Compound & Case & Functional & Remark & log10 of the first-order rate constant for reaction of the adsorbed species, in s⁻¹, at 400 °C \\
\hline
a-SiO2 (4.1 OH/nm²) & reaction O-[C3H9Si]* + MoF6 → O-MoF5* + [C3H9Si]F at a full inhibitor layer of (dimethylamino)trimethylsilane (bound by SiMe3(NMe2) + H* → SiC3H9* + C2H7N; 2.8 per nm²), less one molecule per cell,, surface cell area 1.45 nm², p = 10 Pa & transition-state theory on rev-vdW-DF2//r²SCAN+rVV10 & not checked against measurements; an unconfirmed saddle; one patch of a glass that a learned potential made; the slab has a lower form; with estimated vibrations & -1.2 \\